Computed values

Au₂BaGeTe₄ (space group I222); r2SCAN+SOC (remark: doubtful: the gap is so narrow that the bands may be inverted); electron effective mass: 0.36 m₀
Cs₂F₁₂La₂PbSn (space group P3); vdW-DF-cx; electron effective mass: 0.99 m₀
Ga₅InS₂Te₄ (space group Cm), 2D sheet, 2 layers; rVV10; electron effective mass: 0.30 m₀
arsenic triselenide (space group P3̄m1), 2D sheet, 3 layers; LDA (VWN); electron effective mass: 0.09 m₀
Br₃K₂Rb (space group P3̄m1); LDA; electron effective mass: 0.34 m₀
O₇PbSrTa₂ (space group C2); r²SCAN; electron effective mass: 1.01 m₀
PbTe₂Zn (space group R3m); SCAN; electron effective mass: 0.17 m₀
GeInS₃ (space group P3̄1m); HISS; electron effective mass: 0.22 m₀
Ba3In2O4S2 (space group I4/mmm); optPBE-vdW; electron effective mass: 0.20 m₀
Mg₆SSe₂Te₃ (space group P31m); revTPSS; electron effective mass: 0.22 m₀
F₆RuTl (space group R3̄m); HSE; electron effective mass: 2.32 m₀
SSe₂Te₂Zn₅ (space group Cm); GGA-PBEsol; electron effective mass: 0.10 m₀
Ca₂CdI₆ (space group P3̄1m), 2D sheet, 1 layer; r2SCAN+D3(BJ); electron effective mass: 0.82 m₀
RbKNaLiTe2 (space group Pmm2); SCAN; electron effective mass: 0.25 m₀
F₁₆GeSiSr₄ (space group C2/m); GGA-PBEsol; electron effective mass: 0.82 m₀
CdCl₂FK (space group P2₁/m); PBEsol+D3; electron effective mass: 0.50 m₀
As₂Ba₈HgP₆Zn₃ (space group P1); GGA-PBEsol (remark: doubtful: the gap is so narrow that the bands may be inverted); electron effective mass: 0.18 m₀
Ga4SeSTe4 (space group Cm); r²SCAN (remark: doubtful); electron effective mass: 0.31 m₀
BiCaMgPSr (space group Cmc2₁); PBEsol+D3; electron effective mass: 0.28 m₀
BiInPt₂Ti₂ (space group I4̄2d); GGA-PBEsol (remark: doubtful); electron effective mass: 0.66 m₀
BiCs₄Na₄Sb₃Tl₄ (space group R3m); r²SCAN (remark: doubtful: the result may have an error that comes from the set-up or the analysis); electron effective mass: 0.36 m₀
Mg2Al2Se3Te2 (space group P-3m1), sheet, 2 layers; PBEsol+D3(BJ); electron effective mass: 0.26 m₀
BaBi₄S₁₂Sr (space group C2/m); r²SCAN; electron effective mass: 0.62 m₀
Sr2TeH2 (space group I4/mmm); PBEsol+D3; electron effective mass: 0.38 m₀